First-principles data

* RhPtPb4 in Cmme, orthorhombic, [100] axis strained uniaxially by -1%: GGA-PBE maximum first-shell Pt–neighbour separation r_max 3.059 angstrom, avg. transverse strain ε_T 0.353 %